Computed values

r2SCAN gives carbon (Fd-3m) (under (110)[001] shear, all other stress components relaxed) a bond length d of the most stretched C–C pair at a shear strain of 17.5% of 1.739 Å, a bond length d of the most stretched C–C pair at a shear strain of 19.2% of 1.783 Å and a bond length d of the most stretched C–C pair at a shear strain of 20.1% of 1.814 Å.